At the r2SCAN+rVV10 level, La6CP2Se3 in C2/m shows an Im ε_inter at ħω = 3 eV of 5.0 and an Im ε_inter at ħω = 5 eV of 8.1.